Task: estimate the DFT (r2SCAN) result for PdRuFe6 (P4mm).
Answer: ΔH_f 0.03 eV/atom

Task: estimate the r²SCAN+rVV10 result for In2BiLaS6 (Pmn21).
Answer: ΔH_f -1.11 eV/atom

Task: estimate the hybrid DFT (HSE06) result for CuCs2SbSe4 (I-4).
Answer: ΔH_f -0.75 eV/atom

Task: estimate the DFT (r2SCAN) result for W2HfCsSi6N12 (P-62m).
Answer: ΔH_f -1.15 eV/atom

Q: What does DFT (r2SCAN) give for HfTi2O3 (P-62m)?
A: The ΔH_f is -2.78 eV/atom.

Q: What does r²SCANh give for TcIn23Sc7MgS48 (R3)?
A: The ΔH_f is -1.08 eV/atom.

Q: What does DFT (r2SCAN) give for Sc2Sr3O5Te (P4/mmm)?
A: The ΔH_f is -3.22 eV/atom.

Task: estimate the DFT (r2SCAN) result for Sn7HfMg7GeF48 (R3).
Answer: ΔH_f -3.18 eV/atom

Task: estimate the hybrid DFT (HSE06) result for Hg8Cd7PdO16 (P-1) (no spin).
Answer: ΔH_f -0.63 eV/atom

Q: What does r²SCAN+U+rVV10 give for Cu15O8 (C2/m)?
A: The ΔH_f is -0.54 eV/atom.

Q: What does HSE06+D3 give for BaCuZnPTe (Pnma)?
A: The ΔH_f is -0.91 eV/atom.

Task: estimate the DFT (r2SCAN) result for W4Th3N12 (R3).
Answer: ΔH_f -1.05 eV/atom

Task: estimate the hybrid DFT (HSE06) result for BeSiN2 (Pca21).
Answer: ΔH_f -1.31 eV/atom

Q: What does DFT (r2SCAN) give for BaSnP2O8 (C2/m)?
A: The ΔH_f is -2.59 eV/atom.

Q: What does DFT (r2SCAN) give for VPdCuO6 (P21212)?
A: The ΔH_f is -1.21 eV/atom.

Q: What does r²SCAN+rVV10 give for Ga3AsSe3 (Cm)?
A: The ΔH_f is -0.61 eV/atom.